Computed values

compound & symmetry & theory & result \\
\hline
ZnTiSn(PO4)3 & R3c & r2SCAN+U & effective hole mass parallel to the ab plane 45 m_0; m_h* along c 37 m_0 \\
Fe₅Al₃ & Im3̄m & DFT (r2SCAN) & Al local moment -0.10 μB \\
ScFe₃Si₂ & P6/mmm & DFT (r2SCAN) & R(450 nm) 51 %; R(550 nm) 51 %; R(633 nm) 57 %; R(650 nm) 58 % \\
LaPdPt & Imma & DFT (r2SCAN) & DOS(E_F) (with SOC) 0.41 per eV per atom \\
Zr₅Rh₂Al₄ & Pbam & DFT (r2SCAN) & unscreened intraband plasma energy 2.66 eV; lowest of the three principal unscreened plasma energies 1.37 eV; lowest plasmon frequency 15.86 eV; solar absorptance of an opaque sample 41 %; VLT (10 nm film) 19 %; hyperbolic bandwidth 0.00 eV \\
SrPbI₄ & P2/m & r2SCAN+rVV10 shifted to the HSE06 gap & direct optical absorption onset E_onset at 1 μm⁻¹ 3.78 eV; calculated optical absorption onset relative to E_g 0.21 eV; direct optical absorption onset E_onset at 10 μm⁻¹ 4.17 eV; α_direct at λ = 589 nm 0.00 per μm; maximum theoretical PV efficiency for a 0.5-micrometer-thick absorber (direct absorption only) 0.3 % \\
C₁₀H₁₂FNO₃ & P2₁ & r2SCAN+rVV10 & mean Bader effective charge Q_B of C 0.29 e; mean Bader effective charge Q_B of H 0.22 e; mean Bader effective charge Q_B of O -1.25 e; mean Bader effective charge Q_B of N -1.16 e; mean Bader effective charge Q_B of F -0.69 e \\
ZrTiSbP & P6̄m2 & DFT (r2SCAN) & unscreened intraband plasma energy 2.21 eV; lowest of the three principal unscreened plasma energies 1.94 eV; lowest plasmon frequency 18.23 eV; solar absorptance of an opaque sample 48 %; VLT (10 nm film) 27 %; hyperbolic bandwidth 0.00 eV \\